First-principles data

At the HSE level, trigonal In5AlAs6 (No. 156) shows a computed electronic band gap of 0.69 eV.